pristine TiN(100), reaction RuO4 → RuO3* + O* at a full inhibitor layer of methanesulfonic acid (bound by MeSO3H → CH3SO3* + ½ H2; 5.6 per nm²), 1.78 nm² cell, gas at 10 Pa | transition-state theory on rev-vdW-DF2//r2SCAN+rVV10 (remark: not checked against measurements; from a constrained structure, not a true saddle; its electronic state is in doubt; the adsorbed precursor is ionized, so this holds only at about one per cell; the final products' energy is unknown; with estimated vibrations) | base-10 logarithm of the per-site net rate in s⁻¹ at 150 °C, assuming no competing reactions: -47.4 | base-10 logarithm of the per-site net rate in s⁻¹ at 250 °C, assuming no competing reactions: -38.5 | base-10 logarithm of the per-site net rate in s⁻¹ at 350 °C, assuming no competing reactions: -32.4
amorphous Al2O3 with 7.2 OH per nm², reaction O-[C4H12NSi]* + HfCl4 → O-HfCl3* + [C4H12NSi]Cl at a full inhibitor layer of bis(dimethylamino)dimethylsilane (bound by SiMe2(NMe2)2 + H* → SiC4H12N* + C2H7N; 1.8 per nm²), 1.11 nm² cell, gas at 10 Pa | transition-state theory on ωB97M-V//r2SCAN+rVV10 (remark: not checked against measurements; an unconfirmed saddle; one patch of a glass that a learned potential made; the separated products may be too high; the slab has a lower form; with estimated vibrations) | base-10 logarithm of the per-site net rate in s⁻¹ at 350 °C, assuming no competing reactions: -4.3
clean Cu(111) surface, reaction C2H5S* → C2H5* + S* at a full inhibitor layer of diethyl disulfide (bound by Et2S2 → 2 C2H5S*; 2.7 per nm²), 1.48 nm² cell | transition-state theory on rev-vdW-DF2//r2SCAN+rVV10 (remark: r2SCAN+rVV10 missed its lab check on layers' densities and losses; the product can fall back, so it assumes a further step that takes 1 s; the products may lie far above their lowest places; with estimated vibrations) | base-10 logarithm of the per-site net rate in s⁻¹ at 150 °C, assuming no competing reactions: -4.4 | base-10 logarithm of the per-site net rate in s⁻¹ at 250 °C, assuming no competing reactions: -3.6 | base-10 logarithm of the per-site net rate in s⁻¹ at 350 °C, assuming no competing reactions: -3.1 | base-10 logarithm of the per-site net rate in s⁻¹ at 450 °C, assuming no competing reactions: -2.7
H-terminated Ge(100)-(2×1), one H per surface dimer atom, reaction Ge-H* + SiHCl3 → Ge-SiHCl2* + HCl, 1.28 nm² cell, gas at 10 Pa | transition-state theory on r2SCAN+rVV10 (remark: this method missed its lab check on sticking probabilities; with estimated vibrations) | base-10 logarithm of the per-site net rate in s⁻¹ at 150 °C, assuming no competing reactions: -16.7 | base-10 logarithm of the per-site net rate in s⁻¹ at 250 °C, assuming no competing reactions: -13.4 | base-10 logarithm of the per-site net rate in s⁻¹ at 350 °C, assuming no competing reactions: -11.1 | base-10 logarithm of the per-site net rate in s⁻¹ at 450 °C, assuming no competing reactions: -9.5
wurtzite CoO(0001) with 5.7 bridging OH per nm² (a model of cobalt's native oxide), reaction C4H9O3P* + H* + H2O → BuPO3H2 + OH* at a full inhibitor layer of butylphosphonic acid (bound by BuPO3H2 → PC4H10O3* + H*; 2.8 per nm²), 1.40 nm² cell, gas at 10 Pa | transition-state theory on optB88-vdW//r2SCAN+rVV10 (remark: r2SCAN+rVV10 missed its lab check on layers' densities and losses; a higher saddle may lie on the way; an unconfirmed saddle; includes a rearrangement of the surface; other bonds change too; the loss may only thin the layer; this method nearly closes the oxide's gap; with estimated vibrations) | base-10 logarithm of the per-site net rate in s⁻¹ at 150 °C, assuming no competing reactions: -11.5 | base-10 logarithm of the per-site net rate in s⁻¹ at 250 °C, assuming no competing reactions: -7.6 | base-10 logarithm of the per-site net rate in s⁻¹ at 350 °C, assuming no competing reactions: -4.9 | base-10 logarithm of the per-site net rate in s⁻¹ at 450 °C, assuming no competing reactions: -3.1
a-Si<sub>3</sub>N<sub>4</sub> with 4.3 NH<sub>2</sub>/nm² and 4.3 NH/nm², reaction [C7H5O2]* + Hf(NMe2)4 → NMe2* + [C7H5O2]Hf(NMe2)3 (Hf(NMe2)4 = tetrakis(dimethylamido)hafnium) at a full inhibitor layer of benzoic acid (bound by PhCOOH + NH2* → C7H5O2* + NH3; 4.3 per nm²), less one molecule per cell,, 1.16 nm² cell, gas at 10 Pa | transition-state theory on r2SCAN+rVV10 (remark: not checked against measurements; from a constrained structure, not a true saddle; its edge-sharing tetrahedra may be unusually reactive; one patch of a glass that a learned potential made; the final products' energy is unknown; the slab has a lower form; with estimated vibrations) | base-10 logarithm of the per-site net rate in s⁻¹ at 150 °C, assuming no competing reactions: -50.1 | base-10 logarithm of the per-site net rate in s⁻¹ at 250 °C, assuming no competing reactions: -41.8 | base-10 logarithm of the per-site net rate in s⁻¹ at 350 °C, assuming no competing reactions: -36.2
clean W(110) surface, reaction HfCp(OMe)3 → C8H13HfO3* + H* (by C-H scission; HfCp(OMe)3 = (cyclopentadienyl)trimethoxohafnium) at a full inhibitor layer of butanethiol (bound by BuSH → C4H9S* + ½ H2; 6.1 per nm²), 1.48 nm² cell, gas at 10 Pa | transition-state theory on rev-vdW-DF2//r2SCAN+rVV10 (remark: not checked against measurements; from a constrained structure, not a true saddle; the final products' energy is unknown; the inhibitors move aside, over an unknown barrier; with estimated vibrations) | base-10 logarithm of the per-site net rate in s⁻¹ at 150 °C, assuming no competing reactions: -72.4 | base-10 logarithm of the per-site net rate in s⁻¹ at 250 °C, assuming no competing reactions: -60.0 | base-10 logarithm of the per-site net rate in s⁻¹ at 350 °C, assuming no competing reactions: -51.6
(0001)-oriented hexagonal La<sub>2</sub>O<sub>3</sub> with a hydroxyl-terminated surface carrying 10.0 OH sites per nm², reaction O-H* + HfCl4 → O-HfCl3* + HCl, 1.20 nm² cell, gas at 10 Pa | transition-state theory on r2SCAN+rVV10 (remark: this method missed its lab check on sticking probabilities; a higher saddle may lie on the way; includes a rearrangement of the surface; other bonds change too; the saddle may be that of another motion; the slab has a lower form; the surface has many forms, and lower ones may exist) | base-10 logarithm of the per-site net rate in s⁻¹ at 250 °C, assuming no competing reactions: 0.4 | base-10 logarithm of the per-site net rate in s⁻¹ at 350 °C, assuming no competing reactions: 2.9 | base-10 logarithm of the per-site net rate in s⁻¹ at 450 °C, assuming no competing reactions: 3.9
clean Mo(110) surface, reaction [C6H5N]H* + Ta(NtBu)(NMe2)3 → [C6H5N]Ta(NtBu)(NMe2)2* + HNMe2 (Ta(NtBu)(NMe2)3 = (tert-butylimido)tris(dimethylamido)tantalum) at a full inhibitor layer of aniline (bound by aniline → C6H6N* + ½ H2; 2.6 per nm²), 1.54 nm² cell, gas at 10 Pa | transition-state theory on optB88-vdW//r2SCAN+rVV10 (remark: not checked against measurements; with estimated vibrations) | base-10 logarithm of the per-site net rate in s⁻¹ at 150 °C, assuming no competing reactions: -10.8 | base-10 logarithm of the per-site net rate in s⁻¹ at 250 °C, assuming no competing reactions: -10.0 | base-10 logarithm of the per-site net rate in s⁻¹ at 350 °C, assuming no competing reactions: -9.4
a-HfO<sub>2</sub> slab with 6.7 surface OH per nm², reaction C3H4F3S* → C3H3F3 + S* + H* at a full inhibitor layer of CF3C2H4SH (bound by CF3C2H4SH + OH* → C3H4SF3* + H2O; 3.3 per nm²), 1.19 nm² cell | transition-state theory on ωB97M-V//r2SCAN+rVV10 (remark: r2SCAN+rVV10 missed its lab check on layers' densities and losses; one patch of a glass that a learned potential made; the loss may only thin the layer; with estimated vibrations) | base-10 logarithm of the per-site net rate in s⁻¹ at 150 °C, assuming no competing reactions: -12.2 | base-10 logarithm of the per-site net rate in s⁻¹ at 250 °C, assuming no competing reactions: -7.4 | base-10 logarithm of the per-site net rate in s⁻¹ at 350 °C, assuming no competing reactions: -4.2 | base-10 logarithm of the per-site net rate in s⁻¹ at 450 °C, assuming no competing reactions: -1.8
clean Ru(0001) surface, reaction [C4H11O3Si]H* + HfCp(NMe2)3 → [C4H11O3Si]Hf(C5H5)(NMe2)2* + HNMe2 (HfCp(NMe2)3 = (cyclopentadienyl)tris(dimethylamido)hafnium) at a full inhibitor layer of butyltrihydroxysilane (bound by Si(nBu)(OH)3 → SiC4H11O3* + ½ H2; 5.1 per nm²), 1.57 nm² cell, gas at 10 Pa | transition-state theory on rev-vdW-DF2//r2SCAN+rVV10 (remark: not checked against measurements; from a constrained structure, not a true saddle; the final products' energy is unknown; with estimated vibrations) | base-10 logarithm of the per-site net rate in s⁻¹ at 150 °C, assuming no competing reactions: -49.5 | base-10 logarithm of the per-site net rate in s⁻¹ at 250 °C, assuming no competing reactions: -41.4 | base-10 logarithm of the per-site net rate in s⁻¹ at 350 °C, assuming no competing reactions: -35.8
H-terminated Si(100)-(2×1), one H per surface dimer atom, reaction Si-H* + Mo(NtBu)2(NMe2)2 → Si-(Mo(NtBu)2(NMe2)2·H)* (Mo(NtBu)2(NMe2)2 = bis(tert-butylimido)bis(dimethylamido)molybdenum), 2.36 nm² cell, gas at 10 Pa | transition-state theory on r2SCAN+rVV10 (remark: this method missed its lab check on sticking probabilities; the product can fall back, so it assumes a further step that takes 1 s; with estimated vibrations) | base-10 logarithm of the per-site net rate in s⁻¹ at 150 °C, assuming no competing reactions: -10.6 | base-10 logarithm of the per-site net rate in s⁻¹ at 250 °C, assuming no competing reactions: -11.5 | base-10 logarithm of the per-site net rate in s⁻¹ at 350 °C, assuming no competing reactions: -12.1 | base-10 logarithm of the per-site net rate in s⁻¹ at 450 °C, assuming no competing reactions: -12.5
hydroxylated monoclinic ZrO2(-111), with 4.5 bridging OH per nm², reaction O-H* + MoO2(acac)2 → O-MoO(OH)(acac)2* (MoO2(acac)2 = bis(acetylacetonato)dioxomolybdenum), 1.33 nm² cell, gas at 10 Pa | transition-state theory on r2SCAN+rVV10 (remark: this method missed its lab check on sticking probabilities; crowded by its periodic images; includes a rearrangement of the surface; other bonds change too; the product can fall back, so it assumes a further step that takes 1 s; with estimated vibrations) | base-10 logarithm of the per-site net rate in s⁻¹ at 150 °C, assuming no competing reactions: -4.3 | base-10 logarithm of the per-site net rate in s⁻¹ at 250 °C, assuming no competing reactions: -2.1 | base-10 logarithm of the per-site net rate in s⁻¹ at 350 °C, assuming no competing reactions: -2.2 | base-10 logarithm of the per-site net rate in s⁻¹ at 450 °C, assuming no competing reactions: -4.1
Si0.5Ge0.5(100), with OH on each dimer's Si and H on its Ge, on alternate sides of the row, reaction O-H* + MoOCl4 → O-MoOCl3* + HCl, 1.22 nm² cell, gas at 10 Pa | transition-state theory on r2SCAN+rVV10 (remark: this method missed its lab check on sticking probabilities; an electron probably moves on adsorption; one random arrangement of the alloy) | base-10 logarithm of the per-site net rate in s⁻¹ at 150 °C, assuming no competing reactions: 2.8 | base-10 logarithm of the per-site net rate in s⁻¹ at 250 °C, assuming no competing reactions: 4.0 | base-10 logarithm of the per-site net rate in s⁻¹ at 350 °C, assuming no competing reactions: 4.1 | base-10 logarithm of the per-site net rate in s⁻¹ at 450 °C, assuming no competing reactions: 4.1
bare CoSi2(111), ending in a Si-Co-Si trilayer, reaction Hf(NMe2)4 → Hf(NMe2)3* + NMe2* (Hf(NMe2)4 = tetrakis(dimethylamido)hafnium) at a full inhibitor layer of butanethiol (bound by BuSH → C4H9S* + H*; 3.6 per nm²), 1.10 nm² cell, gas at 10 Pa | transition-state theory on r2SCAN+rVV10 (remark: not checked against measurements; a surface atom is drawn up, over an unknown barrier; from a constrained structure, not a true saddle; the final products' energy is unknown; with estimated vibrations) | base-10 logarithm of the per-site net rate in s⁻¹ at 150 °C, assuming no competing reactions: -61.5 | base-10 logarithm of the per-site net rate in s⁻¹ at 250 °C, assuming no competing reactions: -51.2 | base-10 logarithm of the per-site net rate in s⁻¹ at 350 °C, assuming no competing reactions: -44.3
clean Pt(111) surface, reaction [C4H7O]* + Hf(NMe2)4 → NMe2* + [C4H7O]Hf(NMe2)3* (Hf(NMe2)4 = tetrakis(dimethylamido)hafnium) at a full inhibitor layer of butanal (bound by butanal → C4H7O* + ½ H2; 5.4 per nm²), less one molecule per cell,, 1.67 nm² cell, gas at 10 Pa | transition-state theory on r2SCAN+rVV10 (remark: not checked against measurements; from a constrained structure, not a true saddle; the product can fall back, so it assumes a further step that takes 1 s; the reference layer relaxed to a lower form; with estimated vibrations) | base-10 logarithm of the per-site net rate in s⁻¹ at 150 °C, assuming no competing reactions: -18.0 | base-10 logarithm of the per-site net rate in s⁻¹ at 250 °C, assuming no competing reactions: -18.1 | base-10 logarithm of the per-site net rate in s⁻¹ at 350 °C, assuming no competing reactions: -18.1
α-cristobalite SiO<sub>2</sub>(101) slab terminated with OCH<sub>3</sub> at 4.9 groups/nm², reaction MoCl5 → MoCl4* + Cl* (opening one of the surface's Si-O bonds), 1.63 nm² cell, gas at 10 Pa | transition-state theory on r2SCAN+rVV10 (remark: this method missed its lab check on sticking probabilities; a lower path may exist; the product can fall back, so it assumes a further step that takes 1 s; with estimated vibrations) | base-10 logarithm of the per-site net rate in s⁻¹ at 150 °C, assuming no competing reactions: -28.6 | base-10 logarithm of the per-site net rate in s⁻¹ at 250 °C, assuming no competing reactions: -25.2 | base-10 logarithm of the per-site net rate in s⁻¹ at 350 °C, assuming no competing reactions: -23.6 | base-10 logarithm of the per-site net rate in s⁻¹ at 450 °C, assuming no competing reactions: -22.4
amorphous MoO<sub>3</sub> with an OH density of 4.1 nm⁻², as a model of native Mo oxide, reaction Ru(EtCp)2 → C14H17Ru* + H* (by C-H scission; Ru(EtCp)2 = bis(ethylcyclopentadienyl)ruthenium) at a full inhibitor layer of (dimethylamino)trimethylsilane (bound by SiMe3(NMe2) + H* → SiC3H9* + C2H7N; 2.7 per nm²), less one molecule per cell,, 1.46 nm² cell, gas at 10 Pa | transition-state theory on HSE06-D3(BJ)//r2SCAN+rVV10 (remark: not checked against measurements; a lower path may exist; a surface atom is drawn up, over an unknown barrier; from a constrained structure, not a true saddle; one patch of a glass that a learned potential made; the product can fall back, so it assumes a further step that takes 1 s; with estimated vibrations) | base-10 logarithm of the per-site net rate in s⁻¹ at 150 °C, assuming no competing reactions: -8.5 | base-10 logarithm of the per-site net rate in s⁻¹ at 250 °C, assuming no competing reactions: -9.6 | base-10 logarithm of the per-site net rate in s⁻¹ at 350 °C, assuming no competing reactions: -10.2
AlN(0001), with NH2 on three in four of the top Al atoms and NH3 on the rest, carrying the product of Mo(PhEt)2 → Mo(PhEt)* + PhEt, reaction Mo(PhEt)* + H2 → Mo(H2)* + PhEt (with the co-reactant's H-H bond parted), 1.00 nm² cell, gas at 10 Pa | transition-state theory on optB88-vdW//r2SCAN+rVV10 (remark: not checked against measurements; a lower path may exist; from a constrained structure, not a true saddle; its electronic state is in doubt; the polar slab has an unscreened field; the precursor's own reaction is doubtful; with estimated vibrations) | base-10 logarithm of the per-site net rate in s⁻¹ at 150 °C, assuming no competing reactions: -15.4 | base-10 logarithm of the per-site net rate in s⁻¹ at 250 °C, assuming no competing reactions: -10.6 | base-10 logarithm of the per-site net rate in s⁻¹ at 350 °C, assuming no competing reactions: -7.4 | base-10 logarithm of the per-site net rate in s⁻¹ at 450 °C, assuming no competing reactions: -5.1